DFT results

With r2SCAN+rVV10, we obtain for hexagonal WSe2(0001) on a rhombohedral Ga2O3(0001) substrate a separation work of 0.45 J/m2, a shortest interfacial contact distance of 2.90 Å and a potential step due to the interface dipole of -0.74 eV.